Formula; Symmetry; System; expt.; Functional; Remark; Result
CdGeN2; I-42d; +0.8% biaxial strain in the (001) plane; -; PET-OMat-S (machine-learned potential); -; "energy relative to the unstrained cell 0.876 meV/atom; mean in-plane stress, positive in tension 1.304 GPa"
Ta2Cr3Mn; #166; -; -; SOGGA; -; theoretical band gap 0.00 eV
LuPt3B; #99; -; -; HSE06; -; theoretical band gap 0.00 eV
BaTa2O6; P4/mmm; -; BaTa2O6 (tetragonal, P4/mbm): band gap 3.8 eV; r2SCANh; -; theoretical smallest direct gap 3.845 eV
LiSbAs2; #122; -; -; MACE-MPA-0 (machine-learned potential); without LO-TO splitting; highest zone-center phonon frequency 391 cm⁻¹
Sr2Co2GaGe; P4mm; -; -; SevenNet-l3i5 (machine-learned potential); without LO-TO splitting; highest zone-center phonon frequency 252 cm⁻¹
BaSrCa2P2O; #107; +1% strain applied along the [001] axis; -; HISS; -; volume 24.6 Å³ per atom
GeTe; I4/m; -; -; HSE06; -; theoretical smallest direct gap 0.649 eV
Hf3ZrIn2C2; #156; -; -; PBEsol; without LO-TO splitting; highest zone-center phonon frequency 608 cm⁻¹
MgCoB; #129; -; -; LDA; -; density of states within about 0.2 eV of the Fermi level 0.212 states/eV per atom
Pd3Sn2S2; #166; -; -; WC; -; density of states within about 0.2 eV of the Fermi level 0.432 states/eV per atom
In4NP2Bi; #156; -; -; PET-MAD-S 1.6 (machine-learned potential); -; volume 25.4 Å³ per atom
Na2HgSiS4; #121; -; -; PBEsol; -; elastic constant C44 -0.07 GPa
GaAl3AsSb3; P3m1; -1.2% uniaxial strain along [0001]; -; PET-OMAD-S (machine-learned potential); -; volume 27.3 Å³ per atom
TiNiSi4; #123; -; -; SCAN+rVV10; -; density of states within about 0.2 eV of the Fermi level 0.348 states/eV per atom
Ta2NbC3; P4/nmm; -; -; PET-OMat-S (machine-learned potential); -; bulk modulus 306 GPa